Relaxed structures from a DFT study of Ag on Zn's site in ZnO (P63mc)

They can include metastable forms and reference structures, such as a clean host or a free molecule. Learned potentials proposed many of the starting structures, and made any amorphous part.

A periodic cell (AgO150Zn149, charge -1), relaxed in DD-r2SCAN (23.1% exact exchange):
300
Lattice="16.1289 0 0 -8.0644 13.968 0 0 0 15.5288" pbc="T T T"
Zn 6.438 1.856 0.001
Zn 12.915 1.856 0.001
Zn -1.601 4.648 0.001
Zn 4.826 4.648 0.001
Zn 8.06 4.654 0.001
Zn 11.294 4.654 0.001
Zn 3.227 7.447 -0.002
Zn 9.677 7.455 0.001
Zn -1.617 10.243 -0.002
Zn 4.841 10.243 -0.002
Zn -4.84 10.258 0.001
Zn 8.064 10.258 0.001
Zn -0.002 13.04 -0.002
Zn 3.227 13.04 -0.002
O -0.236 1.999 1.855
O 3.461 1.999 1.855
O -6.452 12.765 1.855
O 6.5 1.861 1.965
O 9.677 1.864 1.966
O 12.853 1.861 1.965
O -1.637 4.699 1.965
O 1.612 4.671 1.96
O 4.861 4.699 1.965
O 8.066 4.658 1.97
O 11.287 4.658 1.97
O -3.228 7.449 1.966
O 6.452 7.449 1.966
O 9.677 7.447 1.97
O 0.002 7.458 1.97
O 3.222 7.458 1.97
O -4.814 10.202 1.965
O -1.605 10.241 1.97
O 1.612 10.243 1.967
O 4.829 10.241 1.97
O 8.038 10.202 1.965
O -3.213 13.029 1.96
O 0.006 13.03 1.97
O 3.219 13.03 1.97
O 6.438 13.029 1.96
Zn 4.861 0.931 2.578
Zn 8.079 0.924 2.589
Zn 11.274 0.924 2.589
Zn 14.493 0.931 2.578
Zn -0.011 3.745 2.578
Zn 3.236 3.745 2.578
Zn 6.442 3.72 2.571
Zn 9.677 3.724 2.581
Zn 12.912 3.72 2.571
Zn -1.615 6.536 2.589
Zn 1.612 6.521 2.584
Zn 4.839 6.536 2.589
Zn 8.063 6.519 2.581
Zn 11.29 6.519 2.581
Zn -3.212 9.303 2.589
Zn 0.004 9.315 2.588
Zn 3.221 9.315 2.588
Zn 6.437 9.303 2.589
Zn 9.677 9.323 2.571
Zn -4.827 12.086 2.578
Zn -1.612 12.105 2.584
Zn 1.612 12.101 2.588
Zn 4.836 12.105 2.584
Zn 8.052 12.086 2.578
Ag 1.612 0.931 2.667
O 4.853 0.932 4.557
O 8.072 0.927 4.562
O 11.281 0.927 4.562
O 14.5 0.931 4.557
O -0.008 3.738 4.557
O 3.233 3.738 4.557
O 6.453 3.726 4.551
O 9.677 3.724 4.555
O 12.9 3.726 4.551
O -1.614 6.528 4.562
O 1.612 6.52 4.558
O 4.838 6.528 4.562
O 8.063 6.519 4.556
O 11.29 6.519 4.556
O -3.218 9.307 4.562
O 0.002 9.314 4.56
O 3.222 9.314 4.56
O 6.443 9.307 4.562
O 9.677 9.309 4.551
O -4.832 12.093 4.557
O -1.612 12.105 4.558
O 1.612 12.103 4.56
O 4.836 12.105 4.558
O 8.056 12.093 4.557
O 1.612 0.931 4.952
Zn -0.031 1.88 5.195
Zn 3.256 1.88 5.195
Zn 6.459 1.865 5.167
Zn 9.677 1.865 5.176
Zn 12.895 1.865 5.167
Zn 1.612 4.649 5.167
Zn -1.619 4.662 5.167
Zn 4.844 4.662 5.167
Zn 8.064 4.656 5.166
Zn 11.29 4.656 5.166
Zn -3.229 7.448 5.176
Zn 6.453 7.448 5.176
Zn 0.001 7.45 5.173
Zn 3.223 7.45 5.173
Zn 9.677 7.45 5.166
Zn -4.837 10.236 5.167
Zn -1.612 10.245 5.173
Zn 1.612 10.243 5.178
Zn 4.836 10.245 5.173
Zn 8.062 10.236 5.167
Zn -6.452 13.001 5.195
Zn -3.233 13.041 5.167
Zn -0.001 13.035 5.173
Zn 3.226 13.035 5.173
Zn 6.457 13.041 5.167
O 6.465 1.864 7.141
O 9.677 1.866 7.147
O 12.888 1.864 7.141
O -1.622 4.667 7.141
O 1.612 4.664 7.143
O 4.846 4.667 7.141
O 8.067 4.658 7.14
O 11.287 4.658 7.14
O -3.229 7.448 7.147
O 6.454 7.448 7.147
O 9.677 7.447 7.14
O -0.001 7.454 7.145
O 3.226 7.454 7.145
O -4.834 10.23 7.141
O -1.61 10.241 7.145
O 1.612 10.243 7.149
O 4.835 10.241 7.145
O 8.058 10.23 7.141
O -3.219 13.033 7.143
O 0.003 13.035 7.145
O 3.221 13.035 7.145
O 6.444 13.033 7.143
O -0.042 1.887 7.189
O 3.267 1.887 7.189
O -6.452 12.989 7.189
Zn 1.612 0.931 7.657
Zn 4.855 0.927 7.764
Zn 8.068 0.93 7.76
Zn 11.285 0.93 7.76
Zn 14.499 0.927 7.764
Zn -0.006 3.741 7.764
Zn 3.23 3.741 7.764
Zn 6.452 3.726 7.753
Zn 9.677 3.727 7.76
Zn 12.901 3.726 7.753
Zn -1.614 6.523 7.76
Zn 1.612 6.523 7.757
Zn 4.839 6.523 7.76
Zn 8.066 6.517 7.76
Zn 11.288 6.517 7.76
Zn -3.223 9.309 7.76
Zn 0 9.313 7.766
Zn 3.224 9.313 7.766
Zn 6.447 9.309 7.76
Zn 9.677 9.311 7.753
Zn -4.827 12.093 7.764
Zn -1.61 12.104 7.757
Zn 1.612 12.105 7.766
Zn 4.834 12.104 7.757
Zn 8.052 12.093 7.764
O 1.612 0.931 9.675
O 4.851 0.928 9.734
O 8.068 0.93 9.731
O 11.285 0.93 9.731
O 14.502 0.928 9.734
O -0.004 3.738 9.734
O 3.229 3.738 9.734
O 6.456 3.728 9.724
O 9.677 3.726 9.732
O 12.897 3.728 9.724
O -1.614 6.523 9.731
O 1.612 6.528 9.727
O 4.839 6.523 9.731
O 8.065 6.518 9.732
O 11.289 6.518 9.732
O -3.223 9.309 9.731
O 0 9.313 9.736
O 3.224 9.313 9.736
O 6.447 9.309 9.731
O 9.677 9.306 9.724
O -4.83 12.096 9.734
O -1.605 12.101 9.727
O 1.612 12.104 9.736
O 4.829 12.101 9.727
O 8.054 12.096 9.734
Zn 0.008 1.857 10.304
Zn 3.216 1.857 10.304
Zn 6.456 1.867 10.345
Zn 12.897 1.867 10.345
Zn -1.62 4.658 10.345
Zn 1.612 4.663 10.338
Zn 4.844 4.658 10.345
Zn -4.841 10.237 10.345
Zn 8.065 10.237 10.345
Zn -6.452 13.047 10.304
Zn -3.22 13.033 10.338
Zn 6.445 13.033 10.338
Zn 9.677 1.864 10.351
Zn 8.064 4.656 10.351
Zn 11.289 4.656 10.351
Zn -3.228 7.449 10.351
Zn -0.001 7.45 10.352
Zn 3.226 7.45 10.352
Zn 6.452 7.449 10.351
Zn 9.677 7.449 10.351
Zn -1.614 10.243 10.352
Zn 1.612 10.243 10.355
Zn 4.838 10.243 10.352
Zn 0 13.037 10.352
Zn 3.225 13.037 10.352
O -0.001 1.863 12.281
O 3.226 1.863 12.281
O 6.459 1.868 12.311
O 9.677 1.863 12.32
O 12.894 1.868 12.311
O -1.622 4.66 12.311
O 1.612 4.666 12.302
O 4.847 4.66 12.311
O 8.065 4.657 12.321
O 11.288 4.657 12.321
O -3.227 7.449 12.32
O 6.452 7.449 12.32
O 9.677 7.448 12.321
O -0.001 7.451 12.321
O 3.225 7.451 12.321
O -4.84 10.234 12.311
O -1.613 10.243 12.321
O 1.612 10.243 12.324
O 4.837 10.243 12.321
O 8.065 10.234 12.311
O -6.452 13.036 12.281
O -3.218 13.032 12.302
O 0 13.037 12.321
O 3.224 13.037 12.321
O 6.442 13.032 12.302
Zn 1.612 0.931 12.904
Zn 4.837 0.931 12.906
Zn 8.062 0.933 12.94
Zn 11.291 0.933 12.94
Zn 14.517 0.931 12.906
Zn 0 3.724 12.906
Zn 3.224 3.724 12.906
Zn 6.45 3.724 12.943
Zn 9.677 3.725 12.941
Zn 12.903 3.724 12.943
Zn -1.614 6.516 12.94
Zn 1.612 6.517 12.942
Zn 4.838 6.516 12.94
Zn 8.064 6.519 12.941
Zn 11.29 6.519 12.941
Zn -3.228 9.313 12.94
Zn -0.002 9.311 12.941
Zn 3.226 9.311 12.941
Zn 6.453 9.313 12.94
Zn 9.677 9.313 12.943
Zn -4.84 12.107 12.906
Zn -1.615 12.107 12.942
Zn 1.612 12.107 12.941
Zn 4.84 12.107 12.942
Zn 8.065 12.107 12.906
O 1.612 0.931 14.868
O 4.853 0.92 14.864
O 8.065 0.931 14.907
O 11.288 0.931 14.907
O 14.5 0.92 14.864
O 0.002 3.744 14.864
O 3.222 3.744 14.864
O 6.449 3.724 14.909
O 9.677 3.727 14.91
O 12.905 3.724 14.909
O -1.614 6.52 14.907
O 1.612 6.524 14.909
O 4.839 6.52 14.907
O 8.065 6.518 14.91
O 11.288 6.518 14.91
O -3.226 9.311 14.907
O -0.001 9.312 14.91
O 3.225 9.312 14.91
O 6.45 9.311 14.907
O 9.677 9.315 14.909
O -4.822 12.099 14.864
O -1.609 12.103 14.909
O 1.612 12.106 14.91
O 4.833 12.103 14.909
O 8.046 12.099 14.864
Zn -0.005 1.865 15.491
Zn 3.229 1.865 15.491
Zn 9.677 1.863 15.526
Zn 1.612 4.647 15.516
Zn -3.226 7.45 15.526
Zn -0.002 7.447 15.527
Zn 6.451 7.45 15.526
Zn 1.612 10.243 15.525
Zn -6.452 13.032 15.491
Zn -3.234 13.041 15.516
Zn 6.459 13.041 15.516

A periodic cell (AgO150Zn149, charge -1), relaxed in r2SCAN:
300
Lattice="16.1778 0 0 -8.0889 14.0103 0 0 0 15.6339" pbc="T T T"
Zn 6.456 1.861 0.005
Zn 9.706 1.868 0.001
Zn 12.956 1.861 0.005
Zn -1.605 4.662 0.005
Zn 4.84 4.662 0.005
Zn 8.084 4.668 0.004
Zn 11.328 4.668 0.004
Zn -3.236 7.472 0.001
Zn -0.002 7.469 0.001
Zn 3.237 7.469 0.001
Zn 6.47 7.472 0.001
Zn 9.706 7.477 0.004
Zn -4.855 10.29 0.005
Zn -1.622 10.274 0.001
Zn 1.617 10.274 -0.001
Zn 4.856 10.274 0.001
Zn 8.089 10.29 0.005
Zn -0.002 13.079 0.001
Zn 3.236 13.079 0.001
O -0.23 2.001 1.863
O 3.465 2.001 1.863
O -6.472 12.811 1.863
O 6.517 1.866 1.976
O 9.706 1.87 1.976
O 12.895 1.866 1.976
O -1.64 4.711 1.976
O 1.617 4.686 1.969
O 4.874 4.711 1.976
O 8.09 4.671 1.98
O 11.322 4.671 1.98
O -3.238 7.471 1.976
O 0.002 7.481 1.98
O 3.232 7.481 1.98
O 6.472 7.471 1.976
O 9.706 7.47 1.98
O -4.829 10.235 1.976
O 8.063 10.236 1.976
O -1.61 10.272 1.98
O 1.617 10.274 1.977
O 4.844 10.272 1.98
O -3.223 13.069 1.969
O 0.005 13.07 1.98
O 3.229 13.07 1.98
O 6.457 13.069 1.969
Zn 4.87 0.932 2.597
Zn 8.103 0.927 2.609
Zn 11.309 0.927 2.609
Zn 14.542 0.932 2.597
Zn 6.46 3.73 2.59
Zn 9.706 3.736 2.601
Zn 12.952 3.73 2.59
Zn -0.007 3.752 2.597
Zn 3.242 3.752 2.597
Zn 1.617 6.541 2.604
Zn 8.088 6.539 2.601
Zn 11.324 6.539 2.601
Zn -1.619 6.555 2.609
Zn 4.853 6.555 2.609
Zn -3.222 9.331 2.609
Zn 0.004 9.343 2.608
Zn 3.231 9.343 2.609
Zn 6.457 9.332 2.609
Zn 9.706 9.353 2.59
Zn -4.843 12.128 2.597
Zn -1.616 12.141 2.604
Zn 1.617 12.137 2.608
Zn 4.851 12.141 2.604
Zn 8.078 12.129 2.597
Ag 1.617 0.934 2.722
O 4.868 0.934 4.583
O 8.097 0.929 4.589
O 11.315 0.929 4.589
O 14.544 0.934 4.583
O -0.008 3.75 4.583
O 3.243 3.75 4.583
O 6.473 3.738 4.578
O 9.706 3.736 4.583
O 12.939 3.738 4.578
O -1.618 6.548 4.589
O 1.617 6.54 4.585
O 4.853 6.548 4.589
O 8.088 6.539 4.583
O 11.324 6.539 4.583
O -3.228 9.336 4.589
O 0.002 9.342 4.588
O 3.232 9.342 4.588
O 6.462 9.336 4.589
O 9.706 9.338 4.578
O -4.846 12.129 4.583
O -1.617 12.142 4.585
O 1.617 12.139 4.588
O 4.851 12.142 4.585
O 8.08 12.129 4.583
O 1.617 0.934 5.003
Zn -0.036 1.889 5.233
Zn 3.27 1.889 5.233
Zn 6.479 1.87 5.204
Zn 9.706 1.871 5.214
Zn 12.933 1.87 5.204
Zn -1.625 4.677 5.204
Zn 1.617 4.663 5.205
Zn 4.859 4.677 5.204
Zn 8.088 4.67 5.204
Zn 11.324 4.67 5.204
Zn -3.239 7.471 5.214
Zn 0.002 7.473 5.211
Zn 3.233 7.473 5.211
Zn 6.473 7.471 5.214
Zn 9.706 7.473 5.204
Zn -4.852 10.266 5.204
Zn -1.617 10.276 5.211
Zn 1.617 10.274 5.216
Zn 4.851 10.276 5.211
Zn 8.086 10.266 5.204
Zn -6.472 13.035 5.233
Zn -3.242 13.08 5.205
Zn -0.001 13.074 5.211
Zn 3.235 13.074 5.211
Zn 6.477 13.08 5.205
O -0.044 1.893 7.235
O 3.278 1.893 7.235
O 6.485 1.87 7.185
O 9.706 1.871 7.192
O 12.927 1.87 7.185
O -1.627 4.682 7.185
O 1.617 4.678 7.188
O 4.861 4.682 7.185
O 8.091 4.672 7.185
O 11.321 4.672 7.185
O -3.239 7.471 7.192
O -0.001 7.477 7.19
O 3.235 7.477 7.19
O 6.473 7.471 7.192
O 9.706 7.469 7.185
O -4.848 10.261 7.185
O -1.615 10.272 7.19
O 1.617 10.274 7.195
O 4.849 10.272 7.19
O 8.082 10.261 7.185
O -6.472 13.026 7.235
O -3.229 13.072 7.188
O 0.003 13.075 7.19
O 3.231 13.075 7.19
O 6.463 13.072 7.188
Zn 1.617 0.934 7.71
Zn 4.87 0.93 7.82
Zn 8.093 0.933 7.816
Zn 11.319 0.933 7.816
Zn 14.542 0.93 7.82
Zn 6.471 3.737 7.808
Zn 9.706 3.739 7.815
Zn 12.941 3.737 7.808
Zn -0.006 3.754 7.82
Zn 3.24 3.754 7.82
Zn -1.619 6.543 7.816
Zn 1.617 6.543 7.813
Zn 4.853 6.543 7.816
Zn 8.09 6.537 7.816
Zn 11.322 6.537 7.816
Zn -3.233 9.337 7.816
Zn 0 9.341 7.822
Zn 3.234 9.341 7.822
Zn 6.467 9.337 7.816
Zn 9.706 9.339 7.808
Zn -4.841 12.129 7.82
Zn -1.615 12.14 7.813
Zn 1.617 12.141 7.822
Zn 4.849 12.14 7.813
Zn 8.075 12.129 7.82
O 1.617 0.934 9.735
O 4.866 0.93 9.798
O 8.093 0.933 9.794
O 11.319 0.932 9.794
O 14.546 0.93 9.798
O -0.004 3.75 9.798
O 3.239 3.75 9.798
O 6.476 3.739 9.786
O 9.706 3.737 9.794
O 12.936 3.739 9.786
O -1.619 6.543 9.794
O 1.617 6.549 9.79
O 4.853 6.543 9.794
O 8.089 6.538 9.794
O 11.323 6.538 9.794
O -3.233 9.337 9.794
O 0 9.341 9.799
O 3.234 9.341 9.799
O 6.467 9.337 9.794
O 9.706 9.335 9.786
O -4.844 12.133 9.798
O -1.61 12.137 9.79
O 1.617 12.141 9.799
O 4.844 12.137 9.79
O 8.078 12.133 9.797
Zn 0.009 1.863 10.376
Zn 3.225 1.863 10.376
Zn 6.476 1.873 10.418
Zn 9.706 1.87 10.425
Zn 12.936 1.873 10.418
Zn -1.625 4.673 10.418
Zn 1.617 4.678 10.412
Zn 4.859 4.673 10.418
Zn 8.089 4.671 10.425
Zn 11.323 4.671 10.425
Zn -3.237 7.472 10.425
Zn -0.001 7.472 10.425
Zn 3.236 7.472 10.425
Zn 6.472 7.472 10.425
Zn 9.706 7.472 10.425
Zn -4.855 10.267 10.418
Zn -1.619 10.274 10.425
Zn 1.617 10.274 10.428
Zn 4.853 10.274 10.425
Zn 8.089 10.267 10.418
Zn -6.472 13.087 10.376
Zn -3.23 13.073 10.412
Zn 0 13.077 10.425
Zn 3.235 13.077 10.425
Zn 6.464 13.073 10.412
O -0.002 1.869 12.36
O 3.236 1.869 12.36
O 6.479 1.874 12.391
O 9.706 1.869 12.401
O 12.933 1.874 12.391
O -1.628 4.674 12.391
O 1.617 4.68 12.383
O 4.862 4.674 12.391
O 8.089 4.671 12.401
O 11.323 4.671 12.401
O -3.237 7.472 12.401
O -0.001 7.473 12.402
O 3.235 7.473 12.402
O 6.471 7.472 12.401
O 9.706 7.471 12.401
O -4.855 10.264 12.391
O -1.618 10.274 12.402
O 1.617 10.274 12.405
O 4.852 10.274 12.402
O 8.089 10.264 12.391
O -6.472 13.075 12.36
O -3.227 13.071 12.383
O 0 13.076 12.401
O 3.234 13.076 12.402
O 6.462 13.071 12.383
Zn 1.617 0.934 12.991
Zn 4.851 0.934 12.996
Zn 8.086 0.935 13.032
Zn 11.326 0.935 13.032
Zn 14.561 0.934 12.996
Zn 0 3.735 12.996
Zn 3.234 3.735 12.996
Zn 6.47 3.736 13.034
Zn 9.706 3.736 13.032
Zn 12.942 3.736 13.034
Zn -1.619 6.536 13.032
Zn 1.617 6.536 13.033
Zn 4.853 6.536 13.032
Zn 8.088 6.538 13.032
Zn 11.324 6.538 13.032
Zn -3.238 9.341 13.032
Zn -0.002 9.34 13.032
Zn 3.236 9.34 13.032
Zn 6.472 9.341 13.032
Zn 9.706 9.341 13.034
Zn -4.855 12.144 12.996
Zn -1.62 12.143 13.033
Zn 1.617 12.144 13.032
Zn 4.854 12.143 13.033
Zn 8.089 12.144 12.996
O 1.617 0.934 14.962
O 4.867 0.923 14.962
O 8.089 0.935 15.005
O 11.323 0.935 15.005
O 14.545 0.923 14.962
O 6.468 3.735 15.008
O 9.706 3.738 15.008
O 12.944 3.735 15.008
O 0.002 3.754 14.962
O 3.232 3.754 14.962
O -1.619 6.539 15.005
O 1.617 6.544 15.007
O 4.853 6.539 15.005
O 8.09 6.537 15.008
O 11.322 6.537 15.008
O -3.236 9.339 15.005
O -0.001 9.34 15.008
O 3.235 9.34 15.008
O 6.47 9.339 15.005
O 9.706 9.344 15.008
O -4.837 12.136 14.962
O -1.614 12.14 15.007
O 1.617 12.143 15.008
O 4.848 12.14 15.007
O 8.071 12.136 14.962
Zn -0.002 1.869 15.596
Zn 3.236 1.869 15.596
Zn 1.617 4.661 15.623
Zn -6.472 13.075 15.596
Zn -3.244 13.081 15.623
Zn 6.478 13.081 15.623

A periodic cell (AgO150Zn149, charge +1, net moment 2 μB), relaxed in HSEsol:
300
Lattice="16.0773 0 0 -8.0386 13.9233 0 0 0 15.5023" pbc="T T T"
O -0.148 2.025 1.942
O -6.36 12.782 1.941
O 3.259 1.883 1.955
O 6.416 1.852 1.962
O 9.632 1.859 1.957
O 12.833 1.871 1.958
O 4.812 4.631 1.962
O 8.025 4.633 1.958
O 11.237 4.641 1.957
O -1.648 4.69 1.955
O 1.604 4.664 1.965
O -3.225 7.421 1.952
O 0.002 7.436 1.959
O 3.224 7.435 1.959
O 6.425 7.413 1.957
O 9.638 7.412 1.957
O -4.801 10.151 1.955
O -1.598 10.208 1.959
O 1.619 10.218 1.958
O 4.836 10.221 1.96
O 8.036 10.178 1.958
O -3.198 12.981 1.965
O 0.012 12.998 1.959
O 3.231 13.002 1.96
O 6.466 13.016 1.97
Ag 1.484 0.856 2.462
Zn 4.86 0.89 2.599
Zn 8.037 0.927 2.58
Zn 11.232 0.931 2.581
Zn 14.408 0.943 2.591
Zn 6.427 3.711 2.584
Zn 9.636 3.714 2.578
Zn 12.846 3.73 2.579
Zn -0.037 3.844 2.611
Zn 3.201 3.766 2.599
Zn -1.615 6.534 2.586
Zn 1.613 6.532 2.583
Zn 4.821 6.498 2.58
Zn 8.034 6.489 2.578
Zn 11.249 6.495 2.577
Zn -3.188 9.258 2.586
Zn 0.015 9.292 2.579
Zn 3.226 9.294 2.578
Zn 6.422 9.262 2.581
Zn 9.653 9.261 2.579
Zn -4.729 11.969 2.611
Zn 8.021 12.006 2.591
Zn -1.576 12.055 2.583
Zn 1.623 12.071 2.578
Zn 4.836 12.075 2.577
O 4.814 0.92 4.549
O 8.031 0.928 4.543
O 11.251 0.931 4.544
O 14.469 0.934 4.546
O 3.204 3.71 4.549
O 6.42 3.707 4.546
O 9.64 3.711 4.543
O 12.862 3.716 4.545
O -1.605 6.507 4.55
O 1.611 6.503 4.547
O 4.819 6.492 4.544
O 8.033 6.493 4.543
O 11.253 6.498 4.543
O -3.206 9.281 4.55
O 0.008 9.287 4.543
O 3.222 9.287 4.542
O 6.431 9.279 4.544
O 9.648 9.282 4.545
O -1.602 12.068 4.547
O 1.615 12.071 4.542
O 4.835 12.074 4.541
O 8.042 12.064 4.546
O 1.591 0.92 4.565
O -0.003 3.735 4.563
O -4.806 12.055 4.562
Zn -0.047 1.897 5.184
Zn 3.243 1.873 5.178
Zn 6.433 1.855 5.174
Zn 9.641 1.857 5.166
Zn 12.847 1.864 5.171
Zn 4.823 4.645 5.174
Zn 8.033 4.638 5.164
Zn 11.246 4.642 5.162
Zn -1.626 4.66 5.18
Zn 1.608 4.661 5.188
Zn -3.22 7.424 5.17
Zn 0.003 7.435 5.169
Zn 3.219 7.435 5.167
Zn 6.428 7.421 5.166
Zn 9.642 7.419 5.162
Zn -4.816 10.186 5.18
Zn -1.599 10.209 5.169
Zn 1.615 10.215 5.164
Zn 4.827 10.216 5.164
Zn 8.037 10.195 5.171
Zn -6.42 12.935 5.184
Zn -3.199 12.986 5.188
Zn 0.009 12.995 5.167
Zn 3.222 12.996 5.164
Zn 6.433 12.997 5.174
O 0.006 1.857 7.128
O 3.204 1.851 7.124
O 6.421 1.853 7.134
O 9.643 1.855 7.129
O 12.865 1.857 7.132
O -1.608 4.641 7.139
O 1.608 4.64 7.145
O 4.815 4.635 7.134
O 8.032 4.638 7.127
O 11.251 4.64 7.126
O -3.217 7.425 7.132
O 0.002 7.427 7.131
O 3.217 7.427 7.129
O 6.428 7.424 7.129
O 9.643 7.424 7.125
O -4.824 10.211 7.139
O -1.606 10.212 7.131
O 1.612 10.213 7.127
O 4.827 10.215 7.127
O 8.04 10.214 7.132
O -6.428 13.001 7.128
O -3.217 12.997 7.144
O 0.002 12.996 7.129
O 3.221 12.997 7.127
O 6.439 13 7.134
Zn 11.252 0.929 7.749
Zn 9.642 3.713 7.747
Zn 8.036 6.495 7.747
Zn 11.251 6.496 7.747
Zn 0.005 9.286 7.748
Zn 3.219 9.286 7.747
Zn 6.43 9.28 7.749
Zn 1.612 12.069 7.747
Zn 4.825 12.069 7.75
Zn 1.604 0.927 7.777
Zn 4.82 0.928 7.766
Zn 8.037 0.928 7.751
Zn 14.466 0.93 7.761
Zn -0.003 3.719 7.764
Zn 3.213 3.711 7.766
Zn 6.429 3.712 7.754
Zn 12.855 3.715 7.752
Zn -1.607 6.503 7.751
Zn 1.61 6.505 7.754
Zn 4.822 6.497 7.751
Zn -3.211 9.281 7.751
Zn 9.644 9.276 7.752
Zn -4.82 12.063 7.764
Zn -1.601 12.066 7.754
Zn 8.038 12.064 7.761
O 1.605 0.927 9.734
O 4.813 0.931 9.727
O 8.034 0.929 9.714
O 11.253 0.929 9.712
O 14.474 0.932 9.723
O -0.001 3.708 9.725
O 3.212 3.703 9.727
O 6.426 3.711 9.717
O 9.643 3.712 9.71
O 12.859 3.713 9.714
O -1.606 6.499 9.713
O 1.609 6.498 9.716
O 4.821 6.494 9.714
O 8.036 6.495 9.71
O 11.252 6.497 9.71
O -3.214 9.283 9.713
O 0.003 9.285 9.711
O 3.218 9.284 9.711
O 6.431 9.282 9.712
O 9.645 9.28 9.714
O -4.828 12.069 9.725
O -1.607 12.068 9.716
O 1.61 12.069 9.711
O 4.827 12.07 9.713
O 8.043 12.069 9.723
Zn 6.43 1.856 10.336
Zn 9.644 1.857 10.329
Zn 12.857 1.859 10.332
Zn -1.614 4.645 10.329
Zn 1.607 4.646 10.334
Zn 4.822 4.641 10.336
Zn 8.037 4.64 10.33
Zn 11.249 4.642 10.329
Zn -3.218 7.425 10.327
Zn 0 7.43 10.33
Zn 3.217 7.43 10.332
Zn 6.43 7.424 10.329
Zn 9.644 7.422 10.329
Zn -4.823 10.204 10.328
Zn -1.605 10.21 10.33
Zn 1.61 10.213 10.329
Zn 4.824 10.212 10.331
Zn 8.038 10.206 10.332
Zn -3.212 12.993 10.334
Zn 0.004 12.995 10.332
Zn 3.217 12.996 10.331
Zn 6.43 12.995 10.336
Zn -0.002 1.858 10.356
Zn 3.211 1.854 10.363
Zn -6.431 12.993 10.356
O 3.203 1.85 12.336
O 0.001 1.857 12.327
O 6.426 1.855 12.303
O 9.642 1.857 12.294
O 12.858 1.859 12.298
O -1.614 4.645 12.293
O 1.608 4.647 12.3
O 4.818 4.638 12.303
O 8.033 4.639 12.295
O 11.249 4.641 12.294
O -3.219 7.424 12.291
O 0.001 7.429 12.294
O 3.217 7.429 12.296
O 6.429 7.423 12.294
O 9.643 7.422 12.294
O -4.823 10.203 12.293
O -1.605 10.21 12.294
O 1.611 10.213 12.294
O 4.826 10.213 12.296
O 8.039 10.207 12.298
O -6.431 12.996 12.327
O -3.211 12.994 12.3
O 0.003 12.996 12.296
O 3.219 12.997 12.296
O 6.432 12.997 12.302
Zn 1.596 0.922 12.947
Zn 4.828 0.921 12.916
Zn 8.039 0.927 12.912
Zn 11.248 0.929 12.91
Zn 14.456 0.927 12.914
Zn -0.006 3.731 12.904
Zn 3.211 3.722 12.916
Zn 6.43 3.713 12.914
Zn 9.643 3.713 12.911
Zn 12.856 3.718 12.911
Zn -1.609 6.504 12.907
Zn 1.608 6.508 12.913
Zn 4.822 6.499 12.912
Zn 8.037 6.495 12.911
Zn 11.252 6.497 12.909
Zn -3.211 9.278 12.907
Zn 0.004 9.285 12.911
Zn 3.217 9.286 12.911
Zn 6.428 9.277 12.91
Zn 9.647 9.275 12.911
Zn -4.811 12.053 12.903
Zn -1.599 12.063 12.913
Zn 1.611 12.068 12.911
Zn 4.821 12.066 12.916
Zn 8.03 12.056 12.914
O 4.817 0.92 14.893
O 8.033 0.927 14.879
O 11.246 0.929 14.877
O 14.456 0.93 14.886
O -0.006 3.742 14.871
O 3.204 3.713 14.893
O 6.422 3.708 14.883
O 9.64 3.712 14.877
O 12.858 3.718 14.877
O -1.606 6.51 14.871
O 1.61 6.508 14.88
O 4.819 6.494 14.879
O 8.035 6.493 14.877
O 11.252 6.497 14.875
O -3.204 9.279 14.871
O 0.008 9.287 14.877
O 3.221 9.288 14.878
O 6.427 9.276 14.876
O 9.648 9.277 14.877
O -4.801 12.048 14.871
O -1.598 12.065 14.88
O 1.615 12.07 14.878
O 4.83 12.071 14.884
O 8.033 12.055 14.886
O 1.583 0.914 14.955
Zn 3.219 1.859 15.447
Zn -0.045 1.9 15.461
Zn 6.434 1.855 15.493
Zn 9.64 1.858 15.492
Zn 12.842 1.866 15.492
Zn 4.823 4.645 15.493
Zn 8.034 4.639 15.494
Zn 11.246 4.643 15.494
Zn -1.624 4.662 15.493
Zn 1.6 4.662 15.496
Zn -3.218 7.425 15.49
Zn -0.001 7.434 15.494
Zn 3.218 7.435 15.494
Zn 6.429 7.42 15.492
Zn 9.644 7.418 15.494
Zn -4.814 10.187 15.493
Zn -1.601 10.206 15.494
Zn 1.613 10.214 15.494
Zn 4.827 10.212 15.495
Zn 8.036 10.189 15.492
Zn -6.416 12.934 15.461
Zn -3.202 12.979 15.496
Zn 0.009 12.994 15.494
Zn 3.218 12.998 15.495
Zn 6.432 12.996 15.498
